Simulation summary

Task: estimate the PET-OMat-S (machine-learned potential) result for RuCoPdSi6 (P3m1).
Answer: frequency of the lowest Γ-point optical mode (negative values denote imaginary frequencies) 70.24 1/cm

Q: What does GGA-PBEsol give for TiMoN2 (P-6m2) (at 3 GPa)?
A: The calculated E_g is 0.0 eV.